DFT results

| Crystal | Space group | Case | Theory | Remark | Result |
|---|---|---|---|---|---|
| a-In–Ga–Zn–O with cation ratio In:Ga:Zn = 1:2:1 | - | O atom (bonded to 2 Ga and 1 Zn; to 3 Ga without the defect; 2.59 Å from the defect) at an O vacancy holding one H (charge -1; as H on metal; the missing O was bonded to 3 Ga; nearest metals In at 1.6 Å, Zn at 1.7 Å, In at 2.6 Å, Ga at 2.7 Å and Zn at 3.9 Å) | DFT (r2SCAN) | such values missed their lab check; a learned potential made the glass; metals trap two of the electrons, and in HSE06 such forms are almost never as stable as charge +1 | ¹⁷O QCC (C_Q) 4.71 MHz; ηQ 0.36 |
| orthorhombic Sb2Se3 | Pnma | Ge on Sb's site, on the 4c site with 6 Se neighbours at a mean 2.95 Å, with the pure elements as reservoirs | hybrid DFT (HSE06) | not checked against measurements | formation energy (EF = Eg/2) 0.28 eV; equilibrium charge state for a mid-gap Fermi level -1 e; defect formation energy at the valence band maximum (q = +3) -0.93 eV; defect formation energy at the valence band maximum (q = -1) 1.01 eV |
| InGaZnO4 | P2/m | antisite Ga on the Zn sublattice neighboring N replacing O, Ga and Zn ordered in rows, charge 0, on the O site with 2 Ga at 1.89 to 1.90 Å and 2 Zn at 1.99 to 2.34 Å, atom: Ga with 4 O at 1.90 to 2.00 Å and 1 N at 2.00 Å, part of the defect | PBEsol ΔSCF on r2SCAN geometries | such values missed their lab check, which had only other elements | Ga 2p core-level shift relative to the perfect crystal -0.25 eV |
| Si(100)-(2×1), with one F on each dimer atom | - | N atom (bonded to H and 2 C, and to Si of the surface) of intact adsorbed HNMe2, coverage 0.85 per nm² | PBEsol ΔSCF on r2SCAN+rVV10 geometries | - | BE(N 1s) relative to E_vac of the surface prior to adsorption (single-line experimental calibration) 406.38 eV |